First-principles data

When MgSn3O4 [I4mm] is calculated with r2SCAN+rVV10, the directionally averaged hole effective mass (harmonic mean) is 1.447 m_0.
When Mg<sub>5</sub>S<sub>2</sub>SeTe<sub>2</sub> [R3m, no. 160] is calculated with PBEsol, the directionally averaged hole effective mass (harmonic mean) is 0.486 m_0.
When Li<sub>2</sub>KP [R-3m, no. 166] is calculated with LMBJ, the directionally averaged hole effective mass (harmonic mean) is 0.652 m_0.
We ran LDA on NbTaLu<sub>2</sub>Se<sub>8</sub> [P2, no. 3] (remark: doubtful: the gap is so narrow that the bands may be inverted) and found that its directionally averaged hole effective mass (harmonic mean) is 0.269 m_0.
We ran PBEsol on BiLi<sub>6</sub>Sb [Pmmn, no. 59] ((2,2) superlattice) and found that its directionally averaged hole effective mass (harmonic mean) is 0.249 m_0, its VRH shear modulus G is 25.37 GPa, its Hill Young's modulus E<sub>H</sub> is 60.16 GPa, its VRH Poisson's ratio is 0.186, its aggregate compressional wave velocity V<sub>P</sub> is 3.881 km/s and its transverse sound velocity v<sub>t</sub> of the polycrystalline aggregate is 2.411 km/s.
We ran PBEsol on ScPSe<sub>3</sub> [P2<sub>1</sub>/m, no. 11] and found that its directionally averaged hole effective mass (harmonic mean) is 0.445 m_0, its VRH shear modulus G is 17.57 GPa, its Hill Young's modulus E<sub>H</sub> is 45.72 GPa, its VRH Poisson's ratio is 0.301 and its aggregate compressional wave velocity V<sub>P</sub> is 3.641 km/s.
We ran PBEsol on BiSbOSe<sub>2</sub> [Cmc2<sub>1</sub>, no. 36] and found that its directionally averaged hole effective mass (harmonic mean) is 0.462 m_0 and its maximum phonon frequency at Γ (simulation cell) is 389.0 cm^-1.
When ZnPb<sub>3</sub>STe<sub>3</sub> [R3m, no. 160] is calculated with HLE17, the directionally averaged hole effective mass (harmonic mean) is 0.251 m_0.
When GaAuHf [F-43m, no. 216] is calculated with r2SCAN, the directionally averaged hole effective mass (harmonic mean) is 0.681 m_0, the VRH shear modulus G is 59.09 GPa, the Hill Young's modulus E<sub>H</sub> is 155.2 GPa, the elastic tensor component C<sub>11</sub> is 190.1 GPa and the elastic tensor component C<sub>12</sub> is 113.0 GPa.
We ran PBEsol on In<sub>2</sub>SbAsS<sub>6</sub> [Pmn2<sub>1</sub>, no. 31] and found that its directionally averaged hole effective mass (harmonic mean) is 0.895 m_0, its VRH shear modulus G is 13.14 GPa, its Hill Young's modulus E<sub>H</sub> is 33.71 GPa, its VRH Poisson's ratio is 0.283 and its aggregate compressional wave velocity V<sub>P</sub> is 3.127 km/s.
We ran PBEsol on SrNa2SiTe4 [I-42m] and found that its directionally averaged hole effective mass (harmonic mean) is 0.682 m_0.
We ran r2SCAN on ZnCu<sub>2</sub>GeSe<sub>4</sub> [I-4, no. 82] and found that its directionally averaged hole effective mass (harmonic mean) is 0.154 m_0.
When PbPtYLi [F-43m, no. 216] is calculated with PBEsol, the directionally averaged hole effective mass (harmonic mean) is 0.219 m_0, the VRH shear modulus G is 46.96 GPa, the Hill Young's modulus E<sub>H</sub> is 120.8 GPa, the elastic tensor component C<sub>11</sub> is 133.0 GPa and the elastic tensor component C<sub>12</sub> is 75.07 GPa.
When Gd<sub>6</sub>TeO<sub>12</sub> [R-3, no. 148] is calculated with PBEsol, the directionally averaged hole effective mass (harmonic mean) is 2.008 m_0, the VRH shear modulus G is 67.67 GPa, the Hill Young's modulus E<sub>H</sub> is 176.0 GPa, the elastic tensor component C<sub>11</sub> is 235.6 GPa, the elastic tensor component C<sub>12</sub> is 114.4 GPa and the elastic tensor component C<sub>13</sub> is 93.76 GPa.
When Ba2CaF6 [Immm] is calculated with r2SCAN+D3(BJ)-ATM (remark: doubtful), the directionally averaged hole effective mass (harmonic mean) is 4.488 m_0.
We ran r2SCAN on Al<sub>2</sub>ScYN<sub>4</sub> [C2/m, no. 12] and found that its directionally averaged hole effective mass (harmonic mean) is 0.476 m_0.